Computed values

Al<sub>6</sub>As<sub>5</sub>P [Cm] | PBE+D3 | calculated band gap 1.48 eV
orthorhombic tridymite (silica) [C222<sub>1</sub>], (110)-oriented surface, 8.8 Å slab | HSE06@PBE | electron affinity 3.92 eV; vs experiment: SiO2 (amorphous): electron affinity = 0.9 eV (300 K, approximate)
(110) 3C-silicon carbide surface, 6.2 Å thick hydrogen-passivated film | HSE06@PBE | ionization energy 5.77 eV
YGaAl2N4 [C2/m] | r2SCAN | formation energy -1.14 eV/atom
TiMo<sub>3</sub>C<sub>2</sub>N<sub>2</sub> [P-3m1], point defect S<sub>C</sub>, 1-in-8 replacement | PBEsol | substitution energy -0.10 eV
monoclinic cobalt monogermanide [C2/m] | r2SCAN (remark: doubtful: it includes the strain energy of another functional's geometry) | formation energy -0.05 eV/atom
rutile rhodium dioxide | r2SCAN | density of states within about 0.2 eV of the Fermi level 0.613 states/eV per atom
Co<sub>2</sub>TaNb<sub>5</sub>S<sub>12</sub> [P321] | PBE (remark: doubtful: it includes the strain energy of another functional's geometry) | energy of mixing from CoTa3S6 and CoNb3S6 in the P6322 structure 1.165 meV/atom